DFT results

Within r²SCAN with spin–orbit coupling, CrNi14Ge (P4/mmm) is found to have a magnetic anisotropy energy (MAE) of 0.0084 meV per magnetic atom and a magnetic anisotropy field H$_K$ of 0.75 T.